Simulation summary

formula & space group & case & theory & remark & result \\
\hline
a-In-Ga-O (cation ratio In:Ga = 2:1) & - & Ga atom (with a share of the trapped electrons; neighbours O at 1.90, 1.97 and 1.97 Å; nearest metal In at 3.06 Å; 1.5 Å from the defect) at an O vacancy (charge 0; the missing O was bonded to 2 In and 1 Ga; nearest metals Ga at 1.5 Å, In at 1.9 Å, In at 2.4 Å, In at 3.2 Å and Ga at 3.3 Å) & LAK on r2SCAN geometries & such values missed their lab check; a learned potential made the glass & gallium-71 quadrupolar coupling C_Q 28.0 MHz; EFG asymmetry parameter η 0.14 \\
aqueous cleavage of the Si-C bond of SiH-CH2 at a corner of the cage Si4(CH2)6, whose other corners bear H (a cluster model of SiC) by water & - & pure water, 3 explicit water molecules added, via the associative pathway & PBE0-D3(BJ)/SMD//B3LYP-D4 & this method missed its lab check; the change with temperature is unreliable & common logarithm of the transition-state theory (TST) rate per bond per second in pure water at 80 °C -20.3; common logarithm of the transition-state theory (TST) rate per bond per second in pure water at 160 °C -15.5 \\
anatase TiO2 & I41/amd & Bi on Ti's site, net spin 0 μB at charge +1 and 1 μB at charge 0 & r2SCAN & one charge is never the lowest (negative U); the host also self-traps holes; such values missed their lab check & 0 K emission peak width (FWHM) for capture of a VBM hole by the 0 charge state 0.56 eV \\
Mo(N(CH$_{3}$)$_{2}$)4 adsorbed on Mo(321) precovered with 13.2 O per nm² & - & lateral cell area: 1.67 nm² & rev-vdW-DF2 & the layer has a lower arrangement that the search missed & shortest Mo_ads–Mo_surf distance 2.63 Å; shortest interfacial N–Mo bond, adsorbate N to surface Mo 2.15 Å; maximum Mo–N bond distance in the adsorbate 2.21 Å; maximum C–N bond distance in the adsorbate 1.49 Å \\
amorphous form of InGaZnO$_{4}$ & - & In atom (neighbours O at 2.07, 2.16, 2.18, 2.19, 2.33 and 2.36 Å; nearest metal Ga at 3.15 Å; 3.94 Å from the defect) at an O vacancy with one H 2.5 Å away (charge 0; as H on metal; the missing O was bonded to 2 In and 2 Zn; the metals nearest to the vacant site are In at 2.3 Å, Zn at 2.4 Å, Zn at 2.4 Å, In at 2.8 Å and Zn at 2.9 Å) & r2SCAN & a learned potential made the glass; it may ionize in a larger cell; this form is never the stable one in HSE06 & s-projected atomic spin population (PAW sphere) 0.007 electrons; atomic p spin population (PAW sphere) 0.001 electrons; d-projected spin population within the atomic PAW sphere 0.001 electrons \\
dissociation of adsorbed HCOOH to adsorbed HCO and OH on the Ru(0001) surface with CH$_{3}$ preadsorbed at a coverage of 5.9 nm⁻² & - & lateral cell area: 1.02 nm² & harmonic transition-state theory on optB88-vdW//rev-vdW-DF2 & the same calculation in rev-vdW-DF2 missed its lab check on clean surfaces' barriers; an adsorbed state may be short-lived & log10 of the reverse reaction rate per site in s⁻¹ at unit coverages and 300 °C 5.6 \\
fluorinated rutile SnO2(110), with 9.3 F per nm² & - & reaction Sn* + 4 F* + Hdmae(g) → Sn vacancy + SnF3(dmae)(g) + HF(g) (dmae = 2-dimethylaminoethoxide) at a top Sn atom (originally bonded to 5 O and 1 F), 1.29 nm² cell & RPBE//r2SCAN+rVV10 & r2SCAN+rVV10 missed its lab check on which materials etch; sensitive to the slab's thickness & overall ΔE per removed atom 2.31 eV \\
W & Im-3m, #229 & ordered alloy with Pd substituting for 1 of 16 W atoms, W$_{15}$Pd (Pm-3m), neutral cell, [100] uniaxial tension with lateral and shear stresses relaxed & RPBE & - & σ$_{true}$ (tension, ε = 1%) 3.04 GPa; σ$_{true}$ (tension, ε = 2.5%) 7.14 GPa; σ$_{true}$ (tension, ε = 5%) 13.0 GPa; σ$_{true}$ (tension, ε = 7.5%) 17.3 GPa; σ$_{true}$ (tension, ε = 10%) 19.4 GPa; σ$_{true}$ (tension, ε = 12.5%) 20.2 GPa \\